Simulation summary

formula  space group  system  theory  remark  result
wurtzite zinc oxide  -  technetium-on-zinc substitution, ground-state structure at each charge state q  HSEsol  not checked against measurements  relaxation volume for q = +3, EF at the VBM 16.2 Å^3; relaxation volume (charge state +3, electron reservoir at the CBM) 23.2 Å^3; biaxial strain coefficient of the formation energy ((001) plane, tensile strain positive) in charge state +3, Fermi energy at the valence-band maximum -257 meV/%; strain derivative of the defect formation energy under uniaxial tension along [100], charge state +3, Fermi level at the VBM -70 meV/%
GaN  -  defect pair of calcium on the gallium site and a nitrogen-site vacancy (Ca(Ga)–V(N)), ground-state configuration in each charge state  r²SCAN  not checked against measurements  relaxation volume for q = +1, EF at the VBM 11.0 Å^3; relaxation volume (charge state +1, electron reservoir at the CBM) 16.7 Å^3; biaxial strain coefficient of the formation energy ((001) plane, tensile strain positive) in charge state +1, Fermi energy at the valence-band maximum -263 meV/%; strain sensitivity of the defect formation energy under [100] uniaxial tensile stress, signed minimum over orientations (q = +1, Fermi level at VBM) -95 meV/%; upper limit over orientations of the formation energy vs. tensile strain slope, uniaxial stress along [100], charge +1, Fermi energy at the valence band edge -76 meV/%
bixbyite In₂O₃  Ia3̄  defect pair of fluorine on the oxygen site and gallium on the indium site (F(O)–Ga(In)), ground-state configuration in each charge state  DD-r2SCAN  not checked against measurements  relaxation volume for q = +1, EF at the VBM -6.2 Å^3; relaxation volume (charge state +1, electron reservoir at the CBM) -0.5 Å^3; (dE_f/dε_∥)_min over orientations, (001) biaxial strain, tension positive, q = +1, EF = E_VBM 61 meV/%; largest (most positive) strain derivative of the formation energy among defect orientations, (001) biaxial tension, charge state +1, Fermi level at the valence band maximum 79 meV/%; strain sensitivity of the defect formation energy under [110] uniaxial tensile stress, signed minimum over orientations (q = +1, Fermi level at VBM) 16 meV/%; upper limit over orientations of the formation energy vs. tensile strain slope, uniaxial stress along [110], charge +1, Fermi energy at the valence band edge 34 meV/%
monoclinic HfO2  P21/c  Lu on Hf's site next to Sn on Hf's site, in its lowest form at each charge  DD-r2SCAN  not checked against measurements  Ω_rel at q = 0 7.4 Å^3
monoclinic ZrO₂  P2₁/c  defect pair of niobium on the zirconium site and yttrium on the zirconium site (Nb(Zr)–Y(Zr)), ground-state configuration in each charge state  HSEsol  not checked against measurements  Ω_rel at q = 0 1.9 Å^3; strain derivative of the formation energy in charge state 0 under tensile biaxial strain in the (001) plane -28 meV/%; slope of defect formation energy vs. axial tensile strain, uniaxial stress in the [100] direction, q = 0 -9 meV/%
AlN  -  defect pair of calcium on the aluminum site and a nitrogen-site vacancy (Ca(Al)–V(N)), ground-state configuration in each charge state  HSE06  not checked against measurements  relaxation volume for q = +1, EF at the VBM 11.2 Å^3; relaxation volume (charge state +1, electron reservoir at the CBM) 18.2 Å^3; biaxial strain coefficient of the formation energy ((001) plane, tensile strain positive) in charge state +1, Fermi energy at the valence-band maximum -196 meV/%; strain sensitivity of the defect formation energy under [100] uniaxial tensile stress, signed minimum over orientations (q = +1, Fermi level at VBM) -80 meV/%; upper limit over orientations of the formation energy vs. tensile strain slope, uniaxial stress along [100], charge +1, Fermi energy at the valence band edge -49 meV/%
cubic diamond (C)  -  sulfur–vacancy pair (S(C)–V(C)), ground-state configuration in each charge state  HSE06  -  relaxation volume for q = -1, EF at the VBM 2.7 Å^3; relaxation volume (charge state -1, electron reservoir at the CBM) 1.8 Å^3; biaxial strain coefficient of the formation energy ((001) plane, tensile strain positive) in charge state -1, Fermi energy at the valence-band maximum -138 meV/%; strain sensitivity of the defect formation energy under [110] uniaxial tensile stress, signed minimum over orientations (q = -1, Fermi level at VBM) -195 meV/%; upper limit over orientations of the formation energy vs. tensile strain slope, uniaxial stress along [110], charge -1, Fermi energy at the valence band edge 58 meV/%
cubic Sc2O3  Ia-3  interstitial Pt, in the lowest form on its migration path  HSE06  a rival form or path lies close; not checked against measurements  relaxation volume for q = +2, EF at the VBM 14.5 Å^3; relaxation volume (charge state +2, electron reservoir at the CBM) 17.1 Å^3